Butanal adsorbed on bare TiN(100) surface (1.16 nm² surface unit cell) was studied in r2SCAN+rVV10, where its d$_{min}$(O_molecule–Ti_surface) equals 1.83 Å, its d$_{min}$(C_molecule–Ti_surface) equals 2.26 Å, its maximum adsorption-induced C–O bond stretching in the molecule equals 19 % and its sum of the Bader net atomic charges over the adsorbed molecule equals -1.01 e.